First-principles data

With HSE03, we obtain for orthorhombic SrFeGa$_4$ in #51 a N(E) within ~0.4 eV of E$_F$ of 0.331 states/eV per atom, a spin polarization near the Fermi level of -23.73 % and a maximum site-projected spin moment of 2.560 μB.

Calculations on gallium on the platinum site (10-fold site) in tetragonal Pt$_8$Al$_{21}$ in #88 (1 in 16) with r2SCAN+SOC yield a N(E) within ~0.4 eV of E$_F$ of 0.207 states/eV per atom.

Calculations on Ni substituting for Au in Y2Rh3Au in R-3m (1 in 4) with BEEF-vdW yield a N(E) within ~0.4 eV of E$_F$ of 0.790 states/eV per atom.

With HSE06, we obtain for molybdenum on the chromium site (3-fold site) in cubic Cr$_{23}$C$_6$ in #225 (1 in 23) a N(E) within ~0.4 eV of E$_F$ of 0.487 states/eV per atom.

With HSE06, we obtain for palladium on the silver site (4-fold site) in orthorhombic Sr$_2$Ag$_3$InBi$_4$ in #21 (1 in 9) a N(E) within ~0.4 eV of E$_F$ of 0.235 states/eV per atom.

With HSE06, we obtain for a neutral palladium vacancy (next to 4 In and 8 Pd) in tetragonal Pd$_5$AuIn$_2$ in #139 (32-atom cell) (remark: doubtful) a N(E) within ~0.4 eV of E$_F$ of 0.238 states/eV per atom.

Calculations on a neutral germanium vacancy in triclinic Sn$_2$GeTe$_4$ in #2 (35-atom cell) with HSE06 yield a N(E) within ~0.4 eV of E$_F$ of 0.331 states/eV per atom.

With PBEsol, we obtain for lithium on the gallium site in tetragonal TaMn$_2$Ga in #123 (1 in 8) a N(E) within ~0.4 eV of E$_F$ of 0.676 states/eV per atom, a spin polarization near the Fermi level of -57.27 %, a total magnetic moment per cell of 18.33 μB and a maximum site-projected spin moment of 1.431 μB.

Calculations on platinum on the rhodium site in monoclinic Y$_2$RhSi$_2$ in #12 (1 in 6) with r2SCAN+SOC yield a N(E) within ~0.4 eV of E$_F$ of 0.560 states/eV per atom.

Calculations on a neutral magnesium vacancy (next to 12 Mg) in rhombohedral Mg$_3$Hf$_2$ in #166 (35-atom cell) with MVS yield a N(E) within ~0.4 eV of E$_F$ of 0.411 states/eV per atom.

Calculations on tetragonal ordered In$_{4.5}$Ga$_{0.5}$Sn in #123 with HSE06 yield a N(E) within ~0.4 eV of E$_F$ of 0.433 states/eV per atom.

Calculations on rhombohedral HfZr$_3$NbN$_5$ in #160 with HSE06 yield a N(E) within ~0.4 eV of E$_F$ of 0.280 states/eV per atom.